crystal  space group  functional  remark  highest-frequency Γ mode without LO–TO splitting [cm^-1]
C2 Ca1 Mg1 N4  R3̄m  DFT (PBEsol)  without LO-TO splitting  2246
Ge1 Mn2 Rh3  P3̄m1  rVV10  without LO-TO splitting  245